First-principles data

- Hf2PtSe4Te2 (Cm), sheet, 1 layer: HSE06+D3 (remark: doubtful) ionization energy 5.14 eV